First-principles data

Q: What does r2SCAN molecular dynamics give for one impact of a neutral 50 eV Ar atom on Br-terminated Si(100)-(2×1) (one Br per dimer atom) (incident at 75° from the normal, on a line that passes 1.18 Å from Br 2.1 Å above the top and 0.66 Å from Br 2.1 Å above the top, slab at 0 K, depths below the host's highest atom, negative above it) (remark: one trajectory, not a mean)?
A: The projectile depth position (t = 25.9 fs) is -4.89 angstrom, the projectile depth position (t = 30.1 fs) is -4.73 angstrom, the projectile depth position (t = 63.8 fs) is -3.53 angstrom, the projectile depth position (t = 79.4 fs) is -3.27 angstrom, the projectile depth position (t = 94.7 fs) is -3.57 angstrom and the projectile depth position (t = 129.8 fs) is -4.76 angstrom.